When a single Sn interstitial in a-C:H with 36% H content (charge state q = 0, arithmetic mean over cells) is calculated with HSE06 on r2SCAN geometries (remark: not checked against measurements; the glass is a bond-switching model; a lower path may be missing), the ΔE‡ for 10 Å migration from the lowest-energy site is 3.02 eV.

We ran PBEsol on r2SCAN geometries on an extra Nb atom in amorphous Si3N4 (charge 0, mean over cells) (remark: not checked against measurements; a learned potential made the glass; an electronic state is unsure; the guest binds to a flaw of the glass in some cells; a lower path may be missing) and found that its ΔE‡ for 10 Å migration from the lowest-energy site is 4.48 eV.

When an extra La atom in amorphous HfO2 (charge +3, mean over cells) is calculated with DD-PBE0 on r2SCAN geometries (remark: not checked against measurements; a learned potential made the glass; a lower path may be missing), the ΔE‡ for 10 Å migration from the lowest-energy site is 5.97 eV.

We ran r2SCAN+rVV10 on r2SCAN geometries on an extra Ru atom in amorphous MgAl2O4 (charge +1, mean over cells) (remark: not checked against measurements; a learned potential made the glass; a lower path may be missing) and found that its ΔE‡ for 10 Å migration from the lowest-energy site is 2.21 eV.

When an extra Mo atom in amorphous As2Se3 (charge 0, mean over cells) is calculated with PBEsol on r2SCAN geometries (remark: not checked against measurements; a learned potential made the glass; a saddle is unconfirmed; a lower path may be missing; the guest binds to a flaw of the glass in some cells; the glass settles at the lowest site, which raises the barrier), the ΔE‡ for 10 Å migration from the lowest-energy site is 2.00 eV.

We ran PBEsol on r2SCAN geometries on an Ge atom inserted into amorphous In2O3 (charge state q = +4, arithmetic mean over cells) (remark: not checked against measurements; a learned potential made the glass; a lower path may be missing) and found that its ΔE‡ for 10 Å migration from the lowest-energy site is 2.81 eV.

When an isolated Al atom dissolved in borosilicate glass (B/Si = 4/15) (charge state q = +1, arithmetic mean over cells) is calculated with HSE06 on r2SCAN geometries (remark: not checked against measurements; the glass is a bond-switching model), the ΔE‡ for 10 Å migration from the lowest-energy site is 2.35 eV.

When an extra Ag atom in amorphous HfSiO4 (charge +1, mean over cells) is calculated with HSE06 on r2SCAN geometries (remark: not checked against measurements; a learned potential made the glass), the ΔE‡ for 10 Å migration from the lowest-energy site is 1.39 eV.

We ran PBEsol on r2SCAN geometries on an Ca atom inserted into amorphous Zr2Al2O7 (charge state q = +2, arithmetic mean over cells) (remark: not checked against measurements; a learned potential made the glass; a lower path may be missing) and found that its ΔE‡ for 10 Å migration from the lowest-energy site is 4.08 eV.

We ran DFT-r2SCAN on an Mo atom inserted into amorphous La2Si2O7 (charge state q = 0, arithmetic mean over cells) (remark: not checked against measurements; a learned potential made the glass) and found that its ΔE‡ for 10 Å migration from the lowest-energy site is 2.68 eV.

When an interstitial Ir solute atom in hydrogenated amorphous silicon carbonitride SiCN:H (39% H) (charge state q = +1, arithmetic mean over cells) is calculated with DD-PBE0 on r2SCAN geometries (remark: not checked against measurements; the glass is a bond-switching model; a lower path may be missing; an electronic state is unsure), the ΔE‡ for 10 Å migration from the lowest-energy site is 3.75 eV.

We ran DD-PBE0 on r2SCAN geometries on an Ni atom inserted into amorphous In2O3 (charge state q = +2, arithmetic mean over cells) (remark: not checked against measurements; a learned potential made the glass; charge or spin leaves the guest in some cells; an electronic state is unsure) and found that its ΔE‡ for 10 Å migration from the lowest-energy site is 2.19 eV.

We ran PBEsol on r2SCAN geometries on an Mn atom inserted into amorphous InGaZnO4 (charge state q = +3, arithmetic mean over cells) (remark: not checked against measurements; a learned potential made the glass; a lower path may be missing) and found that its ΔE‡ for 10 Å migration from the lowest-energy site is 2.95 eV.

We ran DD-PBE0 on r2SCAN geometries on an Ni atom inserted into amorphous Si2N2O (charge state q = 0, arithmetic mean over cells) (remark: not checked against measurements; a learned potential made the glass; an electronic state is unsure) and found that its ΔE‡ for 10 Å migration from the lowest-energy site is 2.31 eV.

We ran HSE06 on r2SCAN geometries on an extra La atom in amorphous Zr2Al2O7 (charge +3, mean over cells) (remark: not checked against measurements; a learned potential made the glass; a lower path may be missing) and found that its ΔE‡ for 10 Å migration from the lowest-energy site is 5.91 eV.

When an Zr atom inserted into amorphous HfO2 (charge state q = +4, arithmetic mean over cells) is calculated with DFT-r2SCAN (remark: not checked against measurements; a learned potential made the glass; a saddle is unconfirmed; a lower path may be missing), the ΔE‡ for 10 Å migration from the lowest-energy site is 5.90 eV.

We ran DD-PBE0 on r2SCAN geometries on an In atom inserted into amorphous Zr2Al2O7 (charge state q = +3, arithmetic mean over cells) (remark: not checked against measurements; a learned potential made the glass; a lower path may be missing) and found that its ΔE‡ for 10 Å migration from the lowest-energy site is 3.88 eV.

When an Al atom inserted into amorphous Si4O5N2 (charge state q = 0, arithmetic mean over cells) is calculated with r2SCAN+rVV10 on r2SCAN geometries (remark: not checked against measurements; a learned potential made the glass; charge or spin leaves the guest in some cells; a lower path may be missing), the ΔE‡ for 10 Å migration from the lowest-energy site is 3.16 eV.

When H-free amorphous silicon oxycarbide (9% C) with one extra Ge atom (charge state q = 0, arithmetic mean over cells) is calculated with PBEsol on r2SCAN geometries (remark: not checked against measurements; the glass is a bond-switching model), the ΔE‡ for 10 Å migration from the lowest-energy site is 2.85 eV.

When an Mo atom inserted into amorphous Sc2O3 (charge state q = 0, arithmetic mean over cells) is calculated with HSE06 on r2SCAN geometries (remark: not checked against measurements; a learned potential made the glass; a lower path may be missing), the ΔE‡ for 10 Å migration from the lowest-energy site is 2.50 eV.

When an Co atom inserted into amorphous GeSe (charge state q = 0, arithmetic mean over cells) is calculated with DFT-r2SCAN (remark: not checked against measurements; a learned potential made the glass; an electronic state is unsure; a lower path may be missing; charge or spin leaves the guest in some cells), the ΔE‡ for 10 Å migration from the lowest-energy site is 1.42 eV.